Computed values

surface reaction COOH_ads → COH_ads + O_ads on single-crystal Ru(10-15) / optB88-vdW//rev-vdW-DF2 (remark: the same calculation in rev-vdW-DF2 missed its lab check) / intrinsic activation energy of the surface step, from the adsorbed reactant: 1.02 eV
CH2CCH2* -> CH2CCH* + H* on RhSi(011) with the MnP structure, Si-terminated, in the b < a < c setting / RPBE//rev-vdW-DF2 / intrinsic activation energy of the surface step, from the adsorbed reactant: 1.19 eV / ETS relative to the gas-phase reactant: 0.26 eV
reaction Mo(N(CH3)2)2(NH3)* → Mo(N(CH3)2)2* + NH3* on Mo/N-terminated β-Mo2N(001) / RPBE//rev-vdW-DF2 / intrinsic activation energy of the surface step, from the adsorbed reactant: 0.83 eV
the reaction RhCl(CO)* → RhCl* + CO* on Rh(111) precovered with 3.0 Cl per nm², 1.01 nm² cell / r2SCAN+rVV10//rev-vdW-DF2 (remark: the same calculation in rev-vdW-DF2 missed its lab check on clean surfaces' barriers; the saddle has no imaginary mode on a rigid slab; the slab's lower magnetic state isn't used) / intrinsic activation energy of the surface step, from the adsorbed reactant: 0.75 eV / Ea,rev (from separately adsorbed products): 0.17 eV / coverage-induced shift of the transition-state energy from its clean-surface value, both relative to the gas phase: 0.27 eV